DFT results

When a Zn atom (bonded to 2 Cl, and to 2 O of the surface) of intact adsorbed ZnCl2 on bare a-InGaZnO$_4$ (adsorbed at a surface density of 0.86 × 10¹⁴ per cm²) is calculated with HSE06 ΔSCF on r2SCAN+rVV10 geometries (remark: not checked against measurements; one small patch, and a learned potential made the glass), the Zn 2p3/2 BE shift from Zn with 2 bonded Cl neighbors in ZnCl$_2$ vapor is -2.30 eV. When a surface Zn atom (bonded to 3 O, and to N of the adsorbate; 0.7 Å below the adsorbate-free surface's top heavy atom) beside the adsorbed product of the step O-H* + Hf(NMe2)4 → O-Hf(NMe2)3* + HNMe2 on hydroxylated w-ZnO(0001) with a bridging OH coverage of 5.6 nm⁻² (adsorbed at a surface density of 0.92 × 10¹⁴ per cm²) is calculated with r2SCAN ΔSCF on r2SCAN+rVV10 geometries (remark: its lab check passed, but had no case like this; the slab has an unscreened polarization field; the slab's own field lowers the top's lines by roughly 0.2 eV against the substrate's; the product may have lower forms), the ΔBE(Zn 2p3/2) vs. the substrate peak is 0.03 eV and the Zn 2p3/2 BE shift from the substrate line (initial-state part only) is -0.29 eV.